monoclinic AsS2 (space group P2_1, no. 4), Fe_S (site 4 of 8), 1-in-16 replacement
functional: r2SCAN+rVV10
total spin moment ms of the cell: 2 μ_B
maximum local spin moment: 2.427 μ_B

orthorhombic discandium trisulfide (Sc2S3) (space group Fddd, no. 70), (001)-oriented surface, t_film = 16.4 Å
functional: r²SCAN
surface energy σ: 0.59 J m⁻²